Computed values

Compound; Space group; System; Theory; Remark; Isotropic ²⁷Al HFCC [MHz]; ²⁷Al dipolar hyperfine coupling b (A_∥ = a_iso + 2b) [MHz]
2H-AlN; -; complex of a S atom occupying a N lattice site and a Ti atom occupying an Al lattice site, charge 0, spin 1, about C3v symmetry, nucleus: Al with 3 N at 1.85 to 1.87 Å and 1 S at 2.20 Å, 3.76 Å from the atom with the most spin, mean of 3 alike; DD-PBE0 on HSE06 geometries; the isotropic part lacks core polarization; 11.2; 1.09
Si2N2O; Cmc21; Al on Si's site next to B on Si's site, charge 0, spin 1, about C1 symmetry, nucleus: Al with 1 O at 1.70 Å and 3 N at 1.81 to 1.93 Å, part of the defect, 1.93 Å from the atom with the most spin; HSE; the isotropic part lacks core polarization; -12.4; 0.34
theta-Al2O3; -; complex of a Hf atom occupying an Al lattice site and an Al monovacancy, charge 0, spin 1, on the Al site with 4 O at a mean 1.77 Å and the Al site with 4 O at a mean 1.77 Å, about Cs symmetry, nucleus: Al with 6 O at 1.86 to 2.02 Å, 1.89 Å from the atom with the most spin, mean of 2 alike; DD-PBE0 on HSE06 geometries; "the ground state is unsure; the isotropic part lacks core polarization"; -11.1; 0.58
α-quartz GeO2; -; Al atom occupying a Ge lattice site, charge 0, spin 1/2, about C1 symmetry, nucleus: Al with 4 O at 1.70 to 1.87 Å, part of the defect, 1.87 Å from the atom with the most spin; PBEsol on HSE06 geometries; "HSE06, which gave the structure, may spread the hole too far; the isotropic part lacks core polarization"; -25.0; 0.33